Simulation summary

gaseous CHFI2, name: fluorodiiodomethane | ωB97X-D3(BJ) | Hirshfeld charge q(C) -0.01 e | Hirshfeld charge q(H) 0.06 e | Hirshfeld charge q(F) -0.09 e | partial charge per I atom (Hirshfeld) 0.02 e
gaseous CH4, name: methane | ωB97X-D3(BJ) | Hirshfeld charge q(C) -0.16 e | partial charge per H atom (Hirshfeld) 0.04 e